Calculated properties

Q: What does r²SCAN give for C substituting for O near the a-Al2O3/a-InGaZn4O7 interface (1.9 Å deep in a-InGaZn4O7, measured from interface 1) (remark: one site in one model; shallow levels aren't counted; includes a wider rearrangement of the stack)?
A: The equilibrium charge state over the entire bandgap of amorphous InGaZn4O7 is 6 e.